Computed values

When Te_Sn^0 (site 3 of 3) in Pb3CdSn3Te7 (space group #1) (relative to the pure elements, supercell of 28 atoms) is calculated with PET-MAD-S 1.6 (machine-learned potential), the formation enthalpy is 1.34 eV.
When N_C^0 in Zr7C2N5 (space group #2) (relative to the pure elements, supercell of 28 atoms) is calculated with r²SCAN, the formation enthalpy is -1.58 eV.